Q: What does r2SCAN give for monoclinic Y2CuB4O10 (P21/c, #14)?
A: The electron mass (at 24° from [101]) is 12 m_e, the electron mass (along b) is 24 m_e and the electron mass (at 14° from [10−1]) is 27 m_e.